DFT results

At the DFT (r2SCAN) level, Ca2AuGa (P4/mmm) (remark: doubtful) shows a mean Fermi velocity of 5.807 10⁵ m/s.

According to DFT-PBEsol, InSn2 (I4/mmm) (remark: doubtful) has a mean Fermi velocity of 10.72 10⁵ m/s.

At the optPBE-vdW level, AlAu2Zr (Fm-3m, no. 225) shows a mean Fermi velocity of 6.890 10⁵ m/s.

At the DFT (r2SCAN) level, BiSnCuAu (P3m1, no. 156) (remark: doubtful) shows a mean Fermi velocity of 8.304 10⁵ m/s.